a-HfO2 (6.7 OH/nm²), reaction O-H* + HfCpCl3 → O-HfCl3* + CpH (HfCpCl3 = trichloro(cyclopentadienyl)hafnium) at a full inhibitor layer of bis(dimethylamino)dimethylsilane (bound by SiMe2(NMe2)2 + H* → SiC4H12N* + C2H7N; 1.7 per nm²), 1.19 nm² cell, gas at 10 Pa by transition-state theory on rev-vdW-DF2//r2SCAN+rVV10 (remark: not checked against measurements; one patch of a glass that a learned potential made; with estimated vibrations) → log10(net TOF / s⁻¹) at 150 °C, without competing reactions -12.4, log10(net TOF / s⁻¹) at 250 °C, without competing reactions -10.4, log10(net TOF / s⁻¹) at 350 °C, without competing reactions -9.0
clean Ru(0001), reaction HfCp(NMe2)3 → C11H22HfN3* + H* (by C-H scission; HfCp(NMe2)3 = (cyclopentadienyl)tris(dimethylamido)hafnium) at a full inhibitor layer of thiophene (bound by thiophene → C4H4S*; 2.5 per nm²), 1.57 nm² cell, gas at 10 Pa by transition-state theory on rev-vdW-DF2//r2SCAN+rVV10 (remark: not checked against measurements; assumes that the H is carried off; with estimated vibrations) → log10(net TOF / s⁻¹) at 150 °C, without competing reactions -4.5, log10(net TOF / s⁻¹) at 250 °C, without competing reactions -5.1, log10(net TOF / s⁻¹) at 350 °C, without competing reactions -5.4
amorphous TiO2 with 4.1 OH per nm², reaction [C4H9S]* + Ti(NMe2)4 → NMe2* + [C4H9S]Ti(NMe2)3 (Ti(NMe2)4 = tetrakis(dimethylamido)titanium) at a full inhibitor layer of butanethiol (bound by BuSH + OH* → C4H9S* + H2O; 2.7 per nm²), less one molecule per cell,, 1.46 nm² cell, gas at 10 Pa by transition-state theory on optB88-vdW//r2SCAN+rVV10 (remark: not checked against measurements; no saddle was found; one patch of a glass that a learned potential made; the adsorbed product is only the whole precursor, with a bridging ligand; the products lie above the transition state; with estimated vibrations) → log10(net TOF / s⁻¹) at 150 °C, without competing reactions -2.2, log10(net TOF / s⁻¹) at 250 °C, without competing reactions 1.4, log10(net TOF / s⁻¹) at 350 °C, without competing reactions 1.9
TiN(100) (clean surface), reaction [C4H3S]* + Ru(tmm)(CO)3 → [C4H3S]Ru(tmm)(CO)2* + CO (Ru(tmm)(CO)3 = tricarbonyl(trimethylenemethane)ruthenium) at a full inhibitor layer of thiophene (bound by thiophene → C4H3S* + ½ H2; 3.9 per nm²), 1.78 nm² cell, gas at 10 Pa by transition-state theory on rev-vdW-DF2//r2SCAN+rVV10 (remark: not checked against measurements; with estimated vibrations) → log10(net TOF / s⁻¹) at 150 °C, without competing reactions -17.0, log10(net TOF / s⁻¹) at 250 °C, without competing reactions -14.2, log10(net TOF / s⁻¹) at 350 °C, without competing reactions -12.3
clean W(110), reaction WCl5 → WCl5* (between the inhibitors) at a full inhibitor layer of butanethiol (bound by BuSH → C4H9* + S* + ½ H2; 2.7 per nm²), 1.48 nm² cell, gas at 10 Pa by transition-state theory on r2SCAN+rVV10 (remark: not checked against measurements; from a constrained structure, not a true saddle; the adsorbed precursor is ionized, so this holds only at about one per cell; the inhibitors move aside, over an unknown barrier; the product can fall back, so it assumes a further step that takes 1 s; the top may be a constrained point on the way into the layer; with estimated vibrations) → log10(net TOF / s⁻¹) at 250 °C, without competing reactions 4.1, log10(net TOF / s⁻¹) at 400 °C, without competing reactions 2.7, log10(net TOF / s⁻¹) at 550 °C, without competing reactions -0.3
a-Si3N4 with 4.3 NH2/nm² and 4.3 NH/nm², reaction [C5H7O2]* + HfCp(NMe2)3 → NMe2* + [C5H7O2]Hf(C5H5)(NMe2)2 (HfCp(NMe2)3 = (cyclopentadienyl)tris(dimethylamido)hafnium) at a full inhibitor layer of acetylacetone (enol) (bound by Hacac + NH2* → C5H7O2* + NH3; 3.4 per nm²), less one molecule per cell,, 1.16 nm² cell, gas at 10 Pa by transition-state theory on optB88-vdW//r2SCAN+rVV10 (remark: not checked against measurements; from a constrained structure, not a true saddle; its edge-sharing tetrahedra may be unusually reactive; one patch of a glass that a learned potential made; the final products' energy is unknown; the slab has a lower form; with estimated vibrations) → log10(net TOF / s⁻¹) at 150 °C, without competing reactions -43.7, log10(net TOF / s⁻¹) at 250 °C, without competing reactions -36.2, log10(net TOF / s⁻¹) at 350 °C, without competing reactions -31.0
hydroxylated (-111) surface of monoclinic ZrO2, with 4.5 bridging OH groups per nm², reaction RuCp2 → Ru(C5H5)* + C5H5* (RuCp2 = bis(cyclopentadienyl)ruthenium), 1.33 nm² cell, gas at 10 Pa by transition-state theory on optB88-vdW//r2SCAN+rVV10 (remark: r2SCAN+rVV10 missed its lab check on sticking probabilities; the product can fall back, so it assumes a further step that takes 1 s; the saddle may be that of another motion; with estimated vibrations) → log10(net TOF / s⁻¹) at 150 °C, without competing reactions -17.6, log10(net TOF / s⁻¹) at 250 °C, without competing reactions -16.7, log10(net TOF / s⁻¹) at 350 °C, without competing reactions -16.0, log10(net TOF / s⁻¹) at 450 °C, without competing reactions -15.5
a-SiO2 (4.1 OH/nm²), reaction O-[C3H9Si]* + Ta(NMe2)5 → O-Ta(NMe2)4* + [C3H9Si]NMe2 (Ta(NMe2)5 = pentakis(dimethylamido)tantalum) at a full inhibitor layer of (dimethylamino)trimethylsilane (bound by SiMe3(NMe2) + H* → SiC3H9* + C2H7N; 2.8 per nm²), less one molecule per cell,, 1.45 nm² cell, gas at 10 Pa by transition-state theory on optB88-vdW//r2SCAN+rVV10 (remark: not checked against measurements; a higher saddle may lie on the way; one patch of a glass that a learned potential made; the slab has a lower form; with estimated vibrations) → log10(net TOF / s⁻¹) at 150 °C, without competing reactions -29.5, log10(net TOF / s⁻¹) at 250 °C, without competing reactions -24.8, log10(net TOF / s⁻¹) at 350 °C, without competing reactions -21.5
clean Cu(111), reaction HfCl4 → HfCl3* + Cl* at a full inhibitor layer of 2,2,6,6-tetramethyl-3,5-heptanedione (enol) (bound by Hthd → C11H19O2* + ½ H2; 1.3 per nm²), less one molecule per cell,, 1.48 nm² cell, gas at 10 Pa by transition-state theory on r2SCAN+rVV10 (remark: not checked against measurements; the product can fall back, so it assumes a further step that takes 1 s; with estimated vibrations) → log10(net TOF / s⁻¹) at 150 °C, without competing reactions 0.0, log10(net TOF / s⁻¹) at 250 °C, without competing reactions 0.2, log10(net TOF / s⁻¹) at 350 °C, without competing reactions -0.8
model native oxide of Cu: Cu2O(100), bridging OH coverage 5.6 per nm², reaction O-H* + Hf(NMe2)4 → O-Hf(NMe2)3* + HNMe2 (Hf(NMe2)4 = tetrakis(dimethylamido)hafnium) at a full inhibitor layer of acetylacetone (enol) (bound by Hacac + OH* → C5H7O2* + H2O; 2.8 per nm²), 1.43 nm² cell, gas at 10 Pa by transition-state theory on HSE06-D3(BJ)//r2SCAN+rVV10 (remark: not checked against measurements; with estimated vibrations) → log10(net TOF / s⁻¹) at 150 °C, without competing reactions -28.4, log10(net TOF / s⁻¹) at 250 °C, without competing reactions -24.0, log10(net TOF / s⁻¹) at 350 °C, without competing reactions -21.0
a-Al2O3 (7.2 OH/nm²), reaction O-H* + HfCp(OMe)3 → O-Hf(C5H5)(OMe)2* + MeOH (HfCp(OMe)3 = (cyclopentadienyl)trimethoxohafnium), 1.11 nm² cell, gas at 10 Pa by transition-state theory on rev-vdW-DF2//r2SCAN+rVV10 (remark: this method missed its lab check on sticking probabilities; a lower path may exist; one patch of a glass that a learned potential made; the slab has a lower form) → log10(net TOF / s⁻¹) at 150 °C, without competing reactions 4.1, log10(net TOF / s⁻¹) at 250 °C, without competing reactions 4.1, log10(net TOF / s⁻¹) at 350 °C, without competing reactions 3.9, log10(net TOF / s⁻¹) at 450 °C, without competing reactions 3.0
clean C54-TiSi2(001), reaction Hf(OiPr)4 → C12H27HfO4* + H* (by C-H scission; Hf(OiPr)4 = tetraisopropoxohafnium), 1.57 nm² cell, gas at 10 Pa by transition-state theory on r2SCAN+rVV10 (remark: this method missed its lab check on sticking probabilities; assumes that the H is carried off; includes a rearrangement of the surface; the slab has a lower form; with estimated vibrations) → log10(net TOF / s⁻¹) at 150 °C, without competing reactions 0.9, log10(net TOF / s⁻¹) at 250 °C, without competing reactions 3.0, log10(net TOF / s⁻¹) at 350 °C, without competing reactions 3.9, log10(net TOF / s⁻¹) at 450 °C, without competing reactions 4.0
clean Mo(110), reaction [C6H5N]H* + MoCl5 → [C6H5N]MoCl4* + HCl at a full inhibitor layer of aniline (bound by aniline → C6H6N* + ½ H2; 2.6 per nm²), 1.54 nm² cell, gas at 10 Pa by transition-state theory on rev-vdW-DF2//r2SCAN+rVV10 (remark: not checked against measurements; each molecule is taken to wait as the bound ion; the adsorbed precursor is ionized, so this holds only at about one per cell; with estimated vibrations) → log10(net TOF / s⁻¹) at 250 °C, without competing reactions -2.4, log10(net TOF / s⁻¹) at 400 °C, without competing reactions 0.5, log10(net TOF / s⁻¹) at 550 °C, without competing reactions 0.4
Si(100)-2×1:H, with a single H on every dimer atom, reaction Si-H* + SiH3Cl → Si-SiH2Cl* + H2, 1.18 nm² cell, gas at 10 Pa by transition-state theory on rev-vdW-DF2//r2SCAN+rVV10 (remark: this method missed its lab check on sticking probabilities; with estimated vibrations) → log10(net TOF / s⁻¹) at 150 °C, without competing reactions -19.0, log10(net TOF / s⁻¹) at 250 °C, without competing reactions -15.0, log10(net TOF / s⁻¹) at 350 °C, without competing reactions -12.3, log10(net TOF / s⁻¹) at 450 °C, without competing reactions -10.3
W native oxide, modeled as a-WO3 with 4.1 OH/nm², reaction O-H* + Hf(NMe2)4 → O-Hf(NMe2)3* + HNMe2 (with further changes of bonds; Hf(NMe2)4 = tetrakis(dimethylamido)hafnium), 1.46 nm² cell, gas at 10 Pa by transition-state theory on r2SCAN+rVV10 (remark: this method missed its lab check on sticking probabilities; an upper limit; from a constrained structure, not a true saddle; includes a surface proton's move; one patch of a glass that a learned potential made; other bonds change too; with estimated vibrations) → log10(net TOF / s⁻¹) at 150 °C, without competing reactions 3.6, log10(net TOF / s⁻¹) at 250 °C, without competing reactions 4.0, log10(net TOF / s⁻¹) at 350 °C, without competing reactions 3.3, log10(net TOF / s⁻¹) at 450 °C, without competing reactions 2.2
Si0.5Ge0.5(100), with OH on each dimer's Si and H on its Ge, on alternate sides of the row, reaction Ge-H* + aniline → Ge-NHPh* + H2, 1.22 nm² cell, gas at 10 Pa by transition-state theory on HSE06-D3(BJ)//r2SCAN+rVV10 (remark: r2SCAN+rVV10 missed its lab check on sticking probabilities; one random arrangement of the alloy; with estimated vibrations) → log10(net TOF / s⁻¹) at 150 °C, without competing reactions -12.7, log10(net TOF / s⁻¹) at 250 °C, without competing reactions -10.6, log10(net TOF / s⁻¹) at 350 °C, without competing reactions -9.1, log10(net TOF / s⁻¹) at 450 °C, without competing reactions -8.0
native oxide of molybdenum, modeled as amorphous MoO3 with 4.1 OH per nm², reaction Ru(tmm)(CO)3 → Ru(tmm)(CO)2* + CO (Ru(tmm)(CO)3 = tricarbonyl(trimethylenemethane)ruthenium) at a full inhibitor layer of acetic acid (bound by AcOH + OH* → C2H3O2* + H2O; 4.1 per nm²), less one molecule per cell,, 1.46 nm² cell, gas at 10 Pa by transition-state theory on HSE06-D3(BJ)//r2SCAN+rVV10 (remark: not checked against measurements; a structure isn't fully relaxed; from a constrained structure, not a true saddle; one patch of a glass that a learned potential made; the reference layer relaxed to a lower form; the separated products may be too high; with estimated vibrations) → log10(net TOF / s⁻¹) at 150 °C, without competing reactions -15.3, log10(net TOF / s⁻¹) at 250 °C, without competing reactions -12.5, log10(net TOF / s⁻¹) at 350 °C, without competing reactions -10.5